formula & system & functional & remark & nuclear quadrupole coupling constant C_Q of ²H [MHz] & asymmetry parameter η of the electric field gradient tensor \\
\hline
am-InGaZnO4 & H atom (neighbours Ga at 1.54 Å (which has 3 O); nearest O at 2.39 and 2.78 Å) at an O vacancy holding one H (charge -1; as H on metal; the missing O was bonded to 1 In and 2 Ga; nearest metals Ga at 1.5 Å, Zn at 1.6 Å, Zn at 2.3 Å, Ga at 2.5 Å and Ga at 3.0 Å) & LAK on r²SCAN geometries & such values missed their lab check, which had only other elements; a learned potential made the glass; metals trap two of the electrons, and in HSE06 such forms are almost never as stable as charge +1 & 0.081 & 0.09 \\